Simulation summary

formula & symmetry & case & functional & mean distance to the nearest neighbour [Å] & distance between the film's outermost nuclei [Å] & shortest distance between two atoms [Å] \\
\hline
La9Ga4 & I4/m & (001) surface, 7.6 Å film & DFT-r2SCAN & 3.105 & 6.275 & 3.070 \\